{"compound": "Ge2HfO8Zr", "space_group": "No. 119", "method": "DFT (PBE)", "electron effective mass [m_e]": 0.48}
{"compound": "NbO6Pb2Ru", "space_group": "No. 123", "method": "SevenNet-0 (machine-learned potential)", "remark": "without LO-TO splitting", "highest zone-center phonon [cm-1]": 618}